ordered NiSb0.25As0.75 (P2_1/m) / r2SCAN meta-GGA / computed band gap 0.00 eV
ScC3Bi4 (R3m) / r2SCAN+rVV10 / computed band gap 0.00 eV
Na6P4O10·4H2O (P-1) / HSE06 hybrid DFT / computed band gap 4.98 eV
Cr3O5 (C2/c) / r2SCANh / computed band gap 0.88 eV
CuSbSe2 (Pm) / r2SCAN+rVV10 / computed band gap 0.24 eV; vs measured: CuSbSe2 (orthorhombic, Pnma): optical gap 1.05 eV (single crystal, solvothermally grown)
KBaLaTi2ReO9 (P4mm) / r2SCAN+U / computed band gap 0.00 eV
CuNiO2 (Cmcm) / r2SCAN+U / computed band gap 1.25 eV; vs measured: CuNiO2 (phase not stated): band gap 2.4 eV (sol-gel film, grain size 115 nm)
AgSn2As3 (Cc) / HSE06 hybrid DFT / computed band gap 0.00 eV
Ba2SmMgN3 (Cm) / r2SCAN meta-GGA (remark: 4f levels left out) / computed band gap 1.81 eV
ZrSiTe4 (Cmc2_1) / HSE06 hybrid DFT / computed band gap 0.81 eV
In2MoO6 (C2/c) / r2SCAN+rVV10 / computed band gap 2.26 eV
Ag2Zn2SiO5 (P21) / r2SCAN meta-GGA / computed band gap 0.94 eV
PdGa2O3 (R3m) / r2SCAN meta-GGA / computed band gap 0.00 eV
SrGa2GeSiO8 (P21/c), start: HSE06 / GW (G₀W₀@HSE06) / computed band gap 7.29 eV
Na2CuSb (Cmcm) / HSEsol / computed band gap 1.00 eV
Zr9C (R3m) / r2SCAN meta-GGA / computed band gap 0.00 eV
BeSc2GaZrN5 (P3m1) / HSE06 hybrid DFT / computed band gap 1.88 eV
Ru3P4 (Pbam) / r2SCAN+rVV10 / computed band gap 0.00 eV
Cs4In4Si4O15 (P1) / r2SCANh / computed band gap 3.13 eV
FeOsO4 (P-42_1m) / HSE06 hybrid DFT / computed band gap 1.33 eV
Mn3FeIr2 (Imma) / r2SCAN meta-GGA / computed band gap 0.00 eV
Sb2O3 (Fd-3m) / HSE06 hybrid DFT / computed band gap 4.14 eV; vs measured: band gap 4.2 eV (senarmontite)
Y4B (P-31m) / r2SCAN meta-GGA / computed band gap 0.00 eV
Cu7O4(AsO4)2 (P-1) / HSE06 hybrid DFT / computed band gap 2.13 eV